Simulation summary

Compound & Symmetry & Case & Theory & Remark & Density of electronic states g(E) within roughly 0.2 eV on either side of the Fermi level [states/eV per atom] \\
\hline
AgCu$_{2}$Al intermetallic & No. 59 & (100) facet, 4.3 Å film & DFT (PBEsol) & - & 0.463 \\
ZrMo3C2N2 & C2/m & - & mBEEF & - & 0.223 \\
PdAl intermetallic & - & slab cut parallel to the (110) plane, about 10 Å thick, with Ga for the outermost Al & DFT (PBEsol) & doubtful & 0.432 \\
RuNi$_{2}$Cu$_{2}$Al$_{5}$ intermetallic & No. 123 & - & MS-PBEl & - & 0.309 \\
Sc$_{3}$AsTe & No. 11 & - & HSE06 hybrid DFT & - & 0.539 \\
Sr$_{2}$Cu intermetallic & No. 12 & (010) facet, 6.4 Å film & r2SCAN+D3(BJ)-ATM & doubtful & 0.735 \\
RhPt$_{2}$Bi$_{4}$ intermetallic & - & slab cut parallel to the (001) plane, about 12 Å thick (on the ordered crystal's own axes) & HSE06 hybrid DFT & - & 0.462 \\
palladium telluride Pd$_{4}$Te & No. 114 & (001) facet, 5.7 Å film & r2SCAN meta-GGA & - & 0.735 \\
magnesium rhodium germanide Mg$_{2}$Rh$_{3}$Ge$_{2}$ & No. 166 & (10$\bar{1}$1) facet, 10.9 Å film & HSE06 hybrid DFT & - & 0.391 \\
ZnIr$_{2}$Sn$_{2}$ intermetallic & No. 164 & (10$\bar{1}$0) facet, 11.3 Å film & r2SCAN+rVV10 & - & 0.427 \\
Pt$_{2}$Pd intermetallic & No. 139 & (110) facet, 3.9 Å film & HSE06 hybrid DFT & doubtful & 1.120 \\
NbRuCo & - & (11-20) film, about 8 Å thick, with Cu for the outermost Co & optPBE-vdW & - & 0.864 \\
niobium silicide NbSi & No. 198 & (001) facet, 5.0 Å film & HSE12s+SOC & - & 0.533 \\
Pd$_{8}$InGa$_{2}$ intermetallic & No. 71 & (001) facet, 12.1 Å film & HSEsol & - & 0.232 \\
hafnium titanium molybdenum nitride HfTi$_{2}$MoN$_{4}$ & No. 164 & (11$\bar{2}$0) facet, 7.3 Å film & DFT (PBEsol) & - & 0.511 \\
Y$_{4}$CuZn$_{2}$Ga intermetallic & No. 166 & (11$\bar{2}$0) facet, 9.9 Å film & DFT-LDA & - & 1.097 \\
PtNi$_{5}$Al$_{6}$ intermetallic & No. 65 & (010) facet, 12.3 Å film & DFT (PBEsol) & - & 0.451 \\
HfZr$_{4}$C$_{4}$N & No. 139 & (110) facet, 9.3 Å film & HSE06 hybrid DFT & - & 0.133 \\
SrNi2In2 & - & (001) film, about 10 Å thick (on the ordered crystal's own axes), with Al for the outermost In & HSE06 hybrid DFT & - & 0.565 \\
Ag4Zn2Ga5 & C2/m & (001) surface, 6.3 Å film & r2SCAN+SOC & doubtful & 0.391 \\
NbNi intermetallic & No. 123 & (110) facet, 7.6 Å film & HISS+SOC & - & 0.876 \\
HfTa4Nb5 & P4/mmm & - & vdW-DF3-opt1 & - & 1.512 \\
Zr$_{4}$NiZn$_{3}$ intermetallic & No. 123 & (110) facet, 4.6 Å film & r2SCAN meta-GGA & - & 0.959 \\
CoCuSn$_{4}$ intermetallic & - & slab cut parallel to the (11$\bar{2}$0) plane, about 9 Å thick ({110} on the underlying cubic axes), with In for the outermost Sn & DFT (PBEsol) & - & 0.571 \\